DFT results

formula & space group & system & theory & remark & result & experiment \\
\hline
amorphous In-Ga-Zn oxide (In:Ga:Zn = 3:1:2) & - & O atom (bonded to 1 In, 1 Ga and 2 Zn; 3.15 Å from the defect) at an O vacancy holding one H (charge -1; as H on metal; the missing O was bonded to 1 In, 1 Ga and 2 Zn; nearest metals Zn at 1.9 Å, Ga at 1.9 Å, Zn at 2.4 Å, In at 3.2 Å and Ga at 3.4 Å) & HSE06 on r2SCAN geometries & such values missed their lab check; a learned potential made the glass; it may ionize in a larger cell; metals trap two of the electrons, and in HSE06 such forms are almost never as stable as charge +1 & quadrupole coupling C_Q of ¹⁷O -2.55 MHz & - \\
wurtzite GaN & P63mc & Ca on Ga's site, net spin 1 μB at charge 0 and 0 μB at charge -1 & hybrid DFT (HSE06) & - & transition level above valence band (0/-1) 0.49 eV; transition level below conduction band (0/-1) 2.72 eV & GaN (P63mc): defect level above the valence band = 169 meV (for Ca, acceptor activation energy), defect level above the valence band = 169 meV, or 0.169 eV (for Ca, acceptor, ion-implanted, approximate) \\